Task: estimate the ωB97X-D3(BJ) result for the reactant complex of the gas-phase oxidative addition Ru(C2H5)Cp(CO) + HCl → RuH(C2H5)CpCl(CO) (total electron spin 0).
Answer: S_rel (298 K, 1 bar, separated reactants as zero) -132.4 J/(mol K) and total Hirshfeld charge of the reactant 1 fragment 0.08 e

Q: What does ωB97X-D3(BJ) give for the reactant complex of the gas-phase protolysis TiBr4 + N2H4 → Ti(NH2NH)Br3 + HBr (singlet)?
A: The S_rel (298 K, 1 bar, separated reactants as zero) is -168.1 J/(mol K) and the total Hirshfeld charge of the reactant 1 fragment is -0.43 e.

Task: estimate the ωB97X-D3(BJ) result for the reactant complex of the gas-phase reaction MoH2Cp2 + SiCl(OSiH3)3 → MoH2CpCl + Si(OSiH3)3(cyclo[CHCHCHCHCH]) (singlet; second reactant: a molecular model of a chloride; surface modeled: silica).
Answer: S_rel (298 K, 1 bar, separated reactants as zero) -195.2 J/(mol K) and total Hirshfeld charge of the reactant 1 fragment 0.06 e

Task: estimate the ωB97X-D3(BJ) result for an intermediate in the gas-phase formation of ScHCl2 and Al(CH3)2Cl from ScCl3 and AlH(CH3)2 via ligand exchange (singlet, both breaking and forming bonds present).
Answer: S_rel (298 K, 1 bar, separated reactants as zero) -165.6 J/(mol K), r(Sc–Al) for the extra bond linking the two reactants 3.02 Å, Mayer bond order for the additional inter-reactant Sc-Al bond 0.19 and total Hirshfeld charge of the reactant 1 fragment -0.01 e